Compound & System & Functional & Remark & Result \\
\hline
SiO₂/Si(110) & Si atom (bonded to 3 O at 1.60 to 1.65 Å and 1 Si at 2.31 Å; 1.3 Å from the defect's centre; 2.1 Å into the amorphous SiO2 from the interface) at an O vacancy (charge 0; 2.5 Å into the amorphous SiO2 from the interface) in a stack & r2SCAN ΔSCF on HSE06 geometries & atoms' shifts narrowly missed their lab check; one small model of the interface; the frozen core made Si's shifts 12% too large in test molecules; includes this model's interface dipole & core-level Si 2p binding-energy shift (relative to the mean line inside the Si without the defect) 2.61 eV \\
nitrided SiO₂ on the (0001) and (000-1) faces of 4H-SiC & Si atom (bonded to 2 O at 1.60 to 1.63 Å, 1 N at 1.74 Å and 1 Si at 2.43 Å; 1.5 Å from the defect's centre; 1.8 Å into the amorphous SiO2 from the interface at the Si face (0001) of 4H-SiC) at an O vacancy (charge 0; 2.0 Å into the amorphous SiO2 from the interface at the Si face (0001) of 4H-SiC) in a stack & r2SCAN ΔSCF on HSE06 geometries & atoms' shifts narrowly missed their lab check; one small model of the interface; the frozen core made Si's shifts 12% too large in test molecules & core-level Si 2p binding-energy shift (relative to the same atom without the defect) -0.74 eV \\
HfO2/SiO2 on Si(001) & Si atom (bonded to 4 O at 1.60 to 1.64 Å; 4.5 Å from the defect's centre; 1.8 Å into the amorphous SiO2 from the SiO2/HfO2 interface nearest the channel's upper face) at interstitial H (charge +1; 1.3 Å into the amorphous SiO2 from the Si/SiO2 interface at the channel's upper face) in a stack & r2SCAN ΔSCF on HSE06 geometries & atoms' shifts narrowly missed their lab check; one small model of the interface; the frozen core made Si's shifts 12% too large in test molecules & core-level Si 2p binding-energy shift (relative to the same atom without the defect) 0.01 eV \\
Si (elemental silicon) & C–Ga defect pair (C_{Si}–Ga_{Si}), charge -1, atom: Si with 3 Si at 2.34 to 2.37 Å and 1 Ga at 2.44 Å, 2.4 Å from the defect & r2SCAN ΔSCF & such values missed their lab check; one k-point can split like atoms by about 0.3 eV; the frozen core may make Si's shifts 10 to 20% too large & core-level Si 2p binding-energy shift (relative to the perfect crystal) -0.68 eV; initial-state part of the Si 2p shift (relative to the perfect crystal) -0.64 eV; final-state (screening) part of the Si 2p shift (relative to the perfect crystal) -0.04 eV \\